compound; case; theory; remark; result
single water molecule incorporated molecularly or as two hydroxyl groups in amorphous indium gallium zinc oxide (In:Ga:Zn = 3:1:1); at a site beside a void where it rests at charge 0 as two hydroxyls, with O bonded to In at 2.15 Å, In at 2.19 Å, In at 2.23 Å, and O bonded to Ga at 2.14 Å, In at 2.25 Å, In at 2.32 Å; DFT (r2SCAN); "a learned potential made the glass; not checked against measurements, and a related check on crystals missed; one site in one model"; energy of the dissociated state (two OH groups) relative to the molecular state -0.77 eV
α-cristobalite SiO2(101) with 4.9 single silanols per nm²; "etch step (*O)SiF3 + H2S(g) → *OH + SiF3(SH)(g) (H2S breaking the last Si-O back bond; once the site has reacted with 2 HF), 1.63 nm² cell"; RPBE//r2SCAN+rVV10; r2SCAN+rVV10 missed its lab check on barriers; "activation energy from the adsorbed state 2.07 eV; energy of the transition state with respect to the infinitely separated reactants 1.90 eV; activation energy of the reverse reaction starting from the adsorbed products 1.45 eV"